Simulation summary

We ran r2SCAN on orthorhombic Cm<sub>3</sub>TaO<sub>7</sub> in Ama2 and found that its mass density is 10.82 g/cm^3, its energy relative to the most stable decomposition products is -25 meV atom⁻¹ and its cohesive energy is 7.04 eV per atom.

We ran r2SCAN on cubic Al<sub>2</sub>OY<sub>6</sub> in Fm-3m and found that its mass density is 4.57 g/cm^3, its energy relative to the most stable decomposition products is 77 meV atom⁻¹, its cohesive energy is 4.72 eV per atom and its N(E<sub>F</sub>) is 0.67 per eV per atom.

We ran r2SCAN on Sr5LaAlHf3Ge2O18 in C2 and found that its mass density is 7.09 g/cm^3, its energy relative to the most stable decomposition products is 21 meV atom⁻¹ and its cohesive energy is 6.40 eV per atom.

We ran r2SCAN+U on Mn3In3SnSbO12 in R3 and found that its mass density is 6.17 g/cm^3 and its energy relative to the most stable decomposition products is 10 meV atom⁻¹.

When Ni2GeTe in P3m1 is calculated with r2SCAN, the mass density is 7.96 g/cm^3, the energy relative to the most stable decomposition products is 24 meV atom⁻¹, the cohesive energy is 4.09 eV per atom and the N(E<sub>F</sub>) is 0.48 per eV per atom.

We ran r2SCAN+U on monoclinic Ba<sub>12</sub>CoMo<sub>11</sub>O<sub>48</sub> in C2 and found that its mass density is 4.88 g/cm^3 and its energy relative to the most stable decomposition products is 28 meV atom⁻¹.

When orthorhombic Ba<sub>8</sub>F<sub>23</sub>Li<sub>6</sub>Mg<sub>2</sub>N in Pmmn is calculated with r2SCAN, the mass density is 5.22 g/cm^3, the energy relative to the most stable decomposition products is 22 meV atom⁻¹ and the cohesive energy is 5.01 eV per atom.

We ran r2SCAN on HfTiW4Au2 in Pmma and found that its mass density is 16.78 g/cm^3, its energy relative to the most stable decomposition products is 61 meV atom⁻¹, its cohesive energy is 6.44 eV per atom and its N(E<sub>F</sub>) is 0.34 per eV per atom.

When orthorhombic Bi<sub>2</sub>La<sub>5</sub>Ni in Pnma is calculated with r2SCAN, the mass density is 7.50 g/cm^3, the cohesive energy is 4.38 eV per atom and the N(E<sub>F</sub>) is 0.533 per eV per atom.

When orthorhombic C<sub>6</sub>Nb<sub>5</sub> in Cmmm is calculated with r2SCAN, the mass density is 6.76 g/cm^3, the energy relative to the most stable decomposition products is 383 meV atom⁻¹, the cohesive energy is 7.27 eV per atom and the N(E<sub>F</sub>) is 0.41 per eV per atom.

We ran r2SCAN on monoclinic Bi<sub>2</sub>O<sub>12</sub>SnSr<sub>5</sub> in P2<sub>1</sub>/c and found that its mass density is 6.52 g/cm^3, its energy relative to the most stable decomposition products is 21 meV atom⁻¹ and its cohesive energy is 4.80 eV per atom.

We ran r2SCAN on La2MnNbO6 in P21/c and found that its mass density is 6.52 g/cm^3, its energy relative to the most stable decomposition products is 64 meV atom⁻¹ and its cohesive energy is 6.58 eV per atom.

When hexagonal B<sub>16</sub>ReZr<sub>7</sub> in P6/mmm is calculated with r2SCAN, the mass density is 6.89 g/cm^3, the energy relative to the most stable decomposition products is 83 meV atom⁻¹, the cohesive energy is 7.01 eV per atom and the N(E<sub>F</sub>) is 0.21 per eV per atom.

When orthorhombic Sb<sub>2</sub>Ti in Pnnm is calculated with r2SCAN+rVV10, the mass density is 7.34 g/cm^3, the energy relative to the most stable decomposition products is 39 meV atom⁻¹, the cohesive energy is 3.91 eV per atom and the N(E<sub>F</sub>) is 0.27 per eV per atom.

We ran r2SCAN+D4 on monoclinic GeLiSSe in C2/m and found that its mass density is 3.24 g/cm^3 and its energy relative to the most stable decomposition products is 79 meV atom⁻¹.

We ran r2SCAN+U on rhombohedral MgNi<sub>7</sub>O<sub>16</sub>Si<sub>4</sub> in R-3m and found that its mass density is 5.10 g/cm^3 and its energy relative to the most stable decomposition products is 7 meV atom⁻¹.

We ran PBEsol on tetragonal SbY<sub>3</sub> in P4<sub>2</sub>/n and found that its mass density is 5.63 g/cm^3, its energy relative to the most stable decomposition products is 28 meV atom⁻¹ and its N(E<sub>F</sub>) is 1.41 per eV per atom.

We ran r2SCAN+rVV10 on Mg4CdS5 in P63/mmc and found that its mass density is 3.39 g/cm^3, its energy relative to the most stable decomposition products is 52 meV atom⁻¹ and its cohesive energy is 3.86 eV per atom.

When hexagonal ErInZn in P6<sub>3</sub>mc is calculated with r2SCAN, the mass density is 8.77 g/cm^3, the energy relative to the most stable decomposition products is -65 meV atom⁻¹ and the N(E<sub>F</sub>) is 0.14 per eV per atom.

We ran r2SCAN on cubic MgNi in Fd-3m and found that its mass density is 4.67 g/cm^3, its energy relative to the most stable decomposition products is 8 meV atom⁻¹, its cohesive energy is 3.32 eV per atom and its N(E<sub>F</sub>) is 0.72 per eV per atom.

We ran r2SCAN on monoclinic O<sub>54</sub>Pb<sub>18</sub>PtTi<sub>12</sub>Zr<sub>5</sub> in Pm and found that its mass density is 8.01 g/cm^3, its energy relative to the most stable decomposition products is 25 meV atom⁻¹ and its cohesive energy is 5.74 eV per atom.

When hexagonal C<sub>4</sub>Sb<sub>3</sub>Ta<sub>2</sub>Ti<sub>4</sub> in P-6m2 is calculated with r2SCAN, the mass density is 7.93 g/cm^3, the energy relative to the most stable decomposition products is 11 meV atom⁻¹, the cohesive energy is 6.33 eV per atom and the N(E<sub>F</sub>) is 0.40 per eV per atom.

When fergusonite NbO<sub>4</sub>Y is calculated with LDA, the mass density is 5.80 g/cm^3. Experiment gives NbO4Y (C2/c) a density of 5.52 g/cm³.

When trigonal Ag<sub>3</sub>AuO<sub>16</sub>Sc<sub>4</sub>Zn<sub>8</sub> in P-3m1 is calculated with r2SCAN, the mass density is 6.00 g/cm^3, the energy relative to the most stable decomposition products is 1 meV atom⁻¹ and the cohesive energy is 4.73 eV per atom.

We ran r2SCAN on Pd3Te2 in Cmcm and found that its mass density is 9.62 g/cm^3, its energy relative to the most stable decomposition products is 63 meV atom⁻¹, its cohesive energy is 3.70 eV per atom and its N(E<sub>F</sub>) is 0.52 per eV per atom. Experiment gives it a density of 9.87 g/cm³ (Rh3Te2 type, X-ray density, X-ray diffraction).

We ran r2SCAN on tetragonal Ba<sub>2</sub>IrO<sub>4</sub> in I4/mmm and found that its mass density is 8.20 g/cm^3, its energy relative to the most stable decomposition products is 14 meV atom⁻¹, its cohesive energy is 5.35 eV per atom and its N(E<sub>F</sub>) is 0.38 per eV per atom.

When monoclinic PtSe<sub>7</sub>Ta<sub>2</sub> in C2/m is calculated with r2SCAN+rVV10, the mass density is 8.23 g/cm^3, the energy relative to the most stable decomposition products is 4 meV atom⁻¹, the cohesive energy is 4.89 eV per atom and the N(E<sub>F</sub>) is 0.10 per eV per atom.

We ran r2SCAN on SrRhGe3 in P4/nmm and found that its mass density is 6.53 g/cm^3, its energy relative to the most stable decomposition products is 162 meV atom⁻¹, its cohesive energy is 4.22 eV per atom and its N(E<sub>F</sub>) is 0.36 per eV per atom.

We ran r2SCAN on monoclinic C<sub>8</sub>Sc<sub>4</sub>Ta<sub>4</sub>Zr<sub>3</sub> in C2/m and found that its mass density is 7.39 g/cm^3, its energy relative to the most stable decomposition products is 106 meV atom⁻¹, its cohesive energy is 7.33 eV per atom and its N(E<sub>F</sub>) is 0.36 per eV per atom.

We ran r2SCAN on tetragonal HgMg<sub>24</sub>O<sub>32</sub>Zn<sub>7</sub> in P4/mmm and found that its mass density is 4.74 g/cm^3, its energy relative to the most stable decomposition products is 48 meV atom⁻¹ and its cohesive energy is 4.78 eV per atom.

We ran r2SCAN on orthorhombic NiO<sub>8</sub>Rh<sub>3</sub> in Pmmm and found that its mass density is 6.83 g/cm^3, its cohesive energy is 4.54 eV per atom and its N(E<sub>F</sub>) is 0.339 per eV per atom.

We ran r2SCAN+U on triclinic Ca<sub>7</sub>Mn<sub>8</sub>O<sub>48</sub>Si<sub>17</sub> in P1 and found that its mass density is 3.51 g/cm^3 and its energy relative to the most stable decomposition products is 40 meV atom⁻¹.